When HgZnAsO4 (P-1) is calculated with r2SCAN+rVV10, the calculated bandgap is 2.54 eV. When Tl2TeCl6 (R-3) is calculated with HSE06, the calculated bandgap is 3.20 eV. When Sn2(BO3)Cl (P321) is calculated with DD-r2SCANH with spin-orbit coupling, the calculated bandgap is 4.40 eV. When BeP2N4 (Fd-3m) is calculated with HSE06, the calculated bandgap is 5.14 eV.